DFT results

[the study of adsorption in the RPA (on RPBE's orbitals and structures)] LaNi2Si(0 1 0) surface [Cmcm, #63], sites: 2: ΔE_RPA(top − best non-top site) for CO = -0.37 eV